First-principles data

compound	symmetry	system	method	remark	result
ZnCd2SeTe2	C222	-	optPBE-vdW	-	atomic volume 29 Å3/atom
Mo2W	P-1	(010) plane strained biaxially by +3%	DFT (LDA)	-	density of states N(E) averaged over approximately EF ± 0.2 eV 0.614 states/eV per atom
ordered TlAl0.5Ga0.5S2	I-42m	-	vdW-DF	-	E_f -0.9 eV atom⁻¹
Si2CGe	Fmm2	-0.8% uniaxial strain along [001]	DFT (r2SCAN)	without LO-TO splitting	highest phonon wavenumber at q = 0 (without LO–TO splitting) 697 cm-1
Al3Ga2InAs6	P3m1	(0001) plane strained biaxially by +3%	hybrid DFT (HSE06)	-	atomic volume 25 Å3/atom
TaMo2N	Cmmm	-	AM05	-	density of states N(E) averaged over approximately EF ± 0.2 eV 0.602 states/eV per atom; ⟨vF⟩ 4.271 10⁵ m/s
ZrHf2S2Se4	C2/m	(001) plane strained biaxially by -3%, remaining dimensions unchanged	r²SCAN+D3(BJ)	-	lowest zone-center optical phonon frequency (negative if imaginary) 58.62 cm-1
VLiTe2	P63/mmc	(0001) plane strained biaxially by +2%	B1WC	-	calculated bandgap 0.8 eV
ordered SnS0.5Se0.5	R-3m	-	DFT (r2SCAN)	-	E_f -0.4 eV atom⁻¹
WZnBa2S6	Fm-3m	-	PET-MAD-S 1.6 (machine-learned potential)	-	lowest zone-center optical phonon frequency (negative if imaginary) -64.27 cm-1
TiPSe	Immm	-	hybrid DFT (HSE06)	-	calculated bandgap 0.0 eV
Ga2LaBaO6	Fm-3m	-	hybrid DFT (HSE06)	-	atomic volume 12 Å3/atom
Co6Ti4MgLu	I4/mmm	-	DFT (LDA)	-	density of states N(E) averaged over approximately EF ± 0.4 eV 0.920 states/eV per atom; max. atomic spin moment ms 0.000 μB
Al6P5As	C222	+2.4% [010] uniaxial strain	PET-MAD-S 1.6 (machine-learned potential)	-	atomic volume 21 Å3/atom
ZnPdCa4	P4/mmm	-	DFT-PBEsol	-	(ρλ)_ab 21.78 10⁻¹⁶ Ω m²; ρλ along the c-axis 17.20 10⁻¹⁶ Ω m²; Poisson's ratio (Voigt–Reuss–Hill average) 0.252; isotropic aggregate VP 4.049 km/s; S-wave velocity of the polycrystalline material 2.331 km/s; elastic Debye temperature θD 253.9 K
ordered BaZr0.5Ti0.5O3	Fm-3m	+0.75% [111] uniaxial strain	DFT (r2SCAN)	without LO-TO splitting	highest phonon wavenumber at q = 0 (without LO–TO splitting) 775 cm-1
Ga2Ba	I41/amd	-	WC	-	E_f -0.5 eV atom⁻¹
RhNb	P4/mmm	(100) plane strained biaxially by +1.6%, remaining dimensions unchanged	SevenNet-l3i5 (machine-learned potential)	-	lowest zone-center optical phonon frequency (negative if imaginary) 60.00 cm-1
Sn3Zn3Sb4P2	Cm	-	r²SCAN+SOC	-	calculated bandgap 0.0 eV
TaWMo3	I4mm	-	hybrid DFT (HSE06)	-	E_f -0.1 eV atom⁻¹
Ga4ScLuS8	C2/m	-	HISS	-	density of states N(E) averaged over approximately EF ± 0.4 eV 0.239 states/eV per atom
Ag2CdSiS2Se2	Fmm2	-	DFT-PBEsol	-	lowest zone-center optical phonon frequency (negative if imaginary) 29.90 cm-1
PtTe5	Cmmm	P = 3 GPa	optB88-vdW	without LO-TO splitting	highest phonon wavenumber at q = 0 (without LO–TO splitting) 159 cm-1
AlZr2Ti	I4/mmm	-	DFT-PBEsol	-	elastic stiffness constant C13 80.00 GPa; elastic stiffness constant C33 155.8 GPa; elastic stiffness constant C44 76.53 GPa; Drude plasma energy ħω_p averaged over directions 4.048 eV; ab-plane unscreened plasma frequency 4.501 eV; Drude plasma energy ħω_p along the c axis 2.940 eV